Simulation summary

crystal	system	method	remark	result
hydroxylated α-cristobalite SiO2(101) (single silanols, 4.9 OH/nm²)	band of the Si-O stretch of OH bonded to Si (mixed with the motion of the slab's own bonds; one mode per cell) at the reacting site before the step O-HfCl3* + H → O-HfCl2* + HCl (earlier: HfCl4 binds at O-H and loses Cl as HCl), in-plane cell area of 1.6 nm²	PBEsol	not checked against measurements; rough, from few k-points	IR band intensity per simulation cell (sum over both field directions parallel to the surface) 22 km/mol
H-covered Si(001)-2×1	band of the scissor of BH2 bonded to two Si (one mode per cell) at the reacting site after the step BH3(g) + H* → BH2* + H2(g) (at a surface Si atom), 2.4 nm² cell	r²SCAN+rVV10	not checked against measurements; other bonds also changed, which the equation doesn't show; the product may have lower forms	infrared intensity I_⊥ (per cell, field perpendicular to the surface plane) 4.6 km/mol